DFT results

compound, theory, remark, ASR (area-specific resistance) [fΩ m²], R̄ [%], Landauer conductance per unit area [×10¹⁵ S/m²]
Σ57 (774)[1-10] symmetric tilt grain boundary in bcc W, r2SCAN + Landauer transport, this method missed its lab check; may not be converged, 1.59, 57.1, 0.3590
the Σ9 (221)[1-10] symmetric tilt grain boundary in CsCl-type RuAl, LAK + Landauer transport, the same calculation in r2SCAN missed its lab check on pure metals' clean boundaries, 0.889, 55.1, 0.6191
the Σ17 (410)[001] symmetric tilt grain boundary in bcc Mo, PBEsol + Landauer transport, the same calculation in r2SCAN missed its lab check, 0.773, 49.5, 0.6411
the Σ59 (553)[1-10] symmetric tilt grain boundary in fcc Ir, LAK + Landauer transport, the same calculation in r2SCAN missed its lab check, 0.586, 52.7, 0.8991
Σ49 (853)[-111] symmetric tilt grain boundary in bcc Ta, r2SCAN + Landauer transport, this method missed its lab check, 0.773, 57.1, 0.7392
Σ9 (110) twist grain boundary in fcc Cu, LAK + Landauer transport, the same calculation in r2SCAN missed its lab check, 0.245, 22.3, 0.9096